Computed values

When Ag2Cr2O7 in P-1 is calculated with r2SCAN+U, the net magnetization is 0.00 Bohr magnetons per atom.
When BeCl4K2 in Fd-3m is calculated with r2SCAN+rVV10, the net magnetization is 0.00 Bohr magnetons per atom.